DFT results

Formula; Symmetry; Case; Theory; Remark; Electronic density of states near the Fermi level (within about 0.4 eV) [states/eV per atom]
cubic CaRh₃O₄; Pm-3n, cubic; neutral V_O, cell size N_atoms = 32; DFT (LDA); doubtful: the average over energy may be far from the value at the Fermi level itself, and can even change the other way; 0.898